Computed values

The reaction H* + H* → H2(g) (recombinative desorption; both atoms leave one Si atom) with both atoms from the first of two neighbouring top atoms that aren't dimerised (SiH-H and SiH-H) on H-terminated Si(001)-(2×1) under +3.0% biaxial strain (2.51 nm² cell) was studied in ωB97M-V//r2SCAN+rVV10 (remark: r2SCAN+rVV10 missed its lab check on barriers; includes a rearrangement after desorption; the saddle may be that of another motion), where its overall barrier (largest rise from any state to a later one, desorption included) equals 2.07 eV.
Within ωB97M-V//r2SCAN+rVV10, the reaction O-H* + Mo(NtBu)2(NMe2)2 → O-Mo(NtBu)2(NMe2)* + HNMe2 (first ligand exchange) on hydroxylated monoclinic HfO2(-111), with 2.3 terminal OH and 2.3 bridging OH per nm² (1.31 nm² cell) (remark: r2SCAN+rVV10 missed its lab check on barriers; no saddle was found; the barrier from the intact adsorbed state is unknown) is found to have an overall barrier (largest rise from any state to a later one, desorption included) of 1.05 eV.